Simulation summary

Within r²SCAN+rVV10, averaged at 300 K, Br4 Ca1 Sb2 Sn1 [No. 11] is found to have an average hole effective mass of 4.12 m_0. Within a calculation of effective masses (r²SCAN on HSE06's structure, without spin-orbit coupling), rhombohedral perovskite LaGaO$_3$ is found to have an average hole effective mass of 1.51 m_0, an electron density-of-states effective mass of 0.51 m_0, an electron effective mass in the lightest direction of 0.39 m_0, a maximum directional electron effective mass of 0.60 m_0, a CB to CB+1 separation ΔE at the CBM k-point of 0.56 eV and a hole density-of-states effective mass of 7.41 m_0.